DFT results

formula & space group & case & theory & result \\
\hline
cubic Laves phase Co2Ti & - & (110) in-plane biaxial strain of +2% & HSE12 & lowest optical-branch frequency at the BZ center (negative for an imaginary mode) -123.5 cm⁻¹ \\
Fr2KYCl6 & Fm-3m & - & GGA-PBEsol & lowest optical-branch frequency at the BZ center (negative for an imaginary mode) -37.81 cm⁻¹; average high-frequency dielectric constant 2.753; orientationally averaged refractive index in the long-wavelength limit 1.659; Δn (ne − no) 0.000 \\